Calculated properties

Within DFT (r2SCAN), monoclinic WMoSi3C5 [Cm, monoclinic] is found to have a N(E) within ~0.4 eV of EF of 0.321 states/eV per atom and a ΔH_mix relative to W2Si3C5 (Imm2) and Mo2Si3C5 (Imm2) of 0.355 meV/atom. Within DFT (r2SCAN), tetragonal Ga4Ni6WMo [I4/mmm, tetragonal] is found to have a N(E) within ~0.4 eV of EF of 0.641 states/eV per atom and a ΔH_mix relative to WNi3Ga2 (P4/mmm) and MoNi3Ga2 (P4/mmm) of -1.304 meV/atom. Within hybrid DFT (HSE06), a neutral Ir vacancy in ScZrIrAg [F-43m] (32-atom cell) is found to have a N(E) within ~0.4 eV of EF of 0.578 states/eV per atom. Within DFT (PBEsol), Ti_Zr in tetragonal MoZr2Ge2 [P4/mbm, tetragonal] (site fraction 1/12) is found to have a N(E) within ~0.4 eV of EF of 0.397 states/eV per atom. A neutral H interstitial in NbNi14Zn [P4/mmm] (32-atom cell) was studied in DFT (PBEsol), where its N(E) within ~0.4 eV of EF equals 1.299 states/eV per atom, its spin polarization ratio near the Fermi energy equals -38.53 %, its net spin magnetization integrated over the cell equals 9.466 μB and its largest on-site spin moment equals 0.718 μB. V_Ag^{0} (site 4 of 5) in tetragonal Cu4Ag5 [I4mm, tetragonal] (supercell of 36 atoms) was studied in HSE12, where its N(E) within ~0.4 eV of EF equals 0.227 states/eV per atom. tetragonal Sn2CuPd9 [P4/mmm, tetragonal] was studied in hybrid DFT (HSE06), where its N(E) within ~0.4 eV of EF equals 0.539 states/eV per atom. Hf_Ta (11-fold site) in orthorhombic RuTaB [Pmma, orthorhombic] (site fraction 1/12) was studied in HISS (remark: doubtful: the cells may differ in a second way, such as a distortion that only some of them made, so their differences needn't come from the stated change), where its N(E) within ~0.4 eV of EF equals 0.226 states/eV per atom.